First-principles data

Sc₆MnBi₂ (#189), Si atom occupying a Bi lattice site, with 16.7% silicon / r2SCAN / electronic density of states near the Fermi level (within about 0.4 eV) 0.688 states/eV per atom
wurtzite-stannite Cu₂CdSiS₄, Ga atom occupying a Cd lattice site, sublattice concentration 1/4 / HSE06 / computed largest gap near EF 0.878 eV / computed HOMO-LUMO energy gap ΔEHL 0.524 eV / cell spin magnetic moment 1 μ_B / largest local magnetic moment (spin contribution) 0.264 μ_B [experiment: undoped Cu2CdSiS4 (orthorhombic, Pmn21): band gap 2.45 eV]
Zr2AuZn (I4/mmm) / HSEsol / electronic density of states near the Fermi level (within about 0.4 eV) 0.791 states/eV per atom
ordered Sc₀.₃₇₅In₀.₃₇₅Al₀.₂₅N (#156) / r2SCAN / computed largest gap near EF 2.066 eV / computed HOMO-LUMO energy gap ΔEHL 2.066 eV